Computed values

Task: estimate the PET-OMAD-S (machine-learned potential) result for tetragonal Hf5Zr2C7 [I4/mmm].
Answer: isotropic shear modulus μ (Hill approximation) 151.9 GPa, polycrystalline Young's modulus (Hill) 371.4 GPa, C11 420.5 GPa, C12 166.6 GPa, C13 82.57 GPa and C33 504.7 GPa

Q: What does RPBE give for monoclinic HgMnS2 [Cm] ((001) biaxial strain, ε_∥ = -2.4%, ε_⊥ = 0)?
A: The maximum local spin moment is 4.379 μ_B.